| formula | space group | functional | result |
|---|---|---|---|
| NbSi5C4Ge2 | P3m1 | r2SCAN-L | calculated VBM–CBM gap 0.00 eV |
| NbHf3C4 | Pmmm, no. 47 | SCAN | N(E) within ~0.2 eV of EF 0.197 states/eV per atom |